Computed values

formula; system; method; remark; thermodynamically stable charge state with Fermi level at the valence band edge of β-Ga2O3 [e]; lowest-formation-energy charge state, E_F at CBM of β-Ga2O3 [e]
V_O–N complex near the a-Al2O3/β-Ga2O3(-201) interface; distance from interface 2 into the amorphous Al2O3: 0.7 Å; HSE06 hybrid DFT; "one site in one model; shallow levels aren't counted; includes a wider rearrangement of the stack; a more oxidized form may be more stable"; 5; -1